First-principles data

tetragonal SrCaB<sub>4</sub>C<sub>4</sub> (I422)
functional: WC
remark: doubtful: it includes the strain energy of another functional's geometry
ΔH<sub>mix</sub> relative to CaB<sub>2</sub>C<sub>2</sub> (I4/mcm) and SrB<sub>2</sub>C<sub>2</sub> (I4/mcm): 11.19 meV atom⁻¹